compound & space group & case & method & result & experimental value \\
\hline
orthorhombic AuCa2Zn2 & Immm, No. 71 & - & DFT-HSE06 & density of states within about 0.2 eV of the Fermi level 0.495 states/eV per atom; shear modulus (Hill average) 24.42 GPa; Young's modulus (Hill average) 62.31 GPa; Poisson's ratio (Hill average) 0.276; longitudinal speed of sound in a polycrystal 3.682 km/s; transverse speed of sound in a polycrystal 2.050 km/s & - \\
hexagonal B2Ni & P63/mmc, No. 194 & - & HSEsol & density of states within about 0.2 eV of the Fermi level 0.294 states/eV per atom & - \\
hexagonal C2N3Zr5 & P-6m2, No. 187 & on the lattice of Nb5C2N3 & optB86b-vdW & density of states within about 0.2 eV of the Fermi level 0.496 states/eV per atom & - \\
tetragonal AlSc2Zn & P4/mmm, No. 123 & +2% biaxial strain in the (110) plane & AM05 & density of states within about 0.2 eV of the Fermi level 0.668 states/eV per atom; mean Fermi velocity 3.433 10⁵ m/s & - \\
hexagonal MoS2Se2Ta & P-6m2, No. 187 & - & DFT-PBEsol & density of states within about 0.2 eV of the Fermi level 0.504 states/eV per atom & - \\
Ti3Mo & Immm & on the lattice of V3Mo & DFT-r2SCAN & density of states within about 0.2 eV of the Fermi level 1.179 states/eV per atom; mean Fermi velocity 3.354 10⁵ m/s; Drude plasma energy (mean over directions) 5.884 eV; resistivity times mean free path, ρλ (mean over directions) 5.917 10⁻¹⁶ Ω m² & - \\
orthorhombic Ba2PdSr3 & Immm, No. 71 & - & DFT-r2SCAN & density of states within about 0.2 eV of the Fermi level 0.899 states/eV per atom & - \\
CuAl2-type FeGe2 & - & +0.8% biaxial strain in the (110) plane & OFR2 & density of states within about 0.2 eV of the Fermi level 0.423 states/eV per atom; spin polarisation near the Fermi level -0.61 %; largest spin moment on one atom 1.564 μB & unstrained FeGe2 (I4/mcm): ordered moment = 1 μB (for Fe, 4.2 K, approximate) \\
trigonal NbP2Sb2Ti3 & P3m1, No. 156 & +3% uniaxial strain along [0001] & DFT-r2SCAN & density of states within about 0.2 eV of the Fermi level 0.430 states/eV per atom; energy relative to the unstrained cell 7.131 meV/atom; uniaxial stress, positive in tension 4.127 GPa & - \\
tetrataenite (FeNi) & - & +1.5% uniaxial strain along [100] & r2SCAN+SOC & density of states within about 0.2 eV of the Fermi level 0.655 states/eV per atom; largest spin moment on one atom 2.941 μB; largest orbital moment on one atom, in size 0.048 μB & unstrained Fe0.5Ni0.5 (alloy, Fm-3m): ordered moment = 2.6 μB (for Fe, neutron diffraction and magnetometry) \\
PtZn2Si & P63/mmc & - & DFT-r2SCAN & density of states within about 0.2 eV of the Fermi level 0.203 states/eV per atom & - \\
orthorhombic BaCa2Zn2 & Cmmm, No. 65 & - & DFT-HSE06 & density of states within about 0.2 eV of the Fermi level 0.660 states/eV per atom & - \\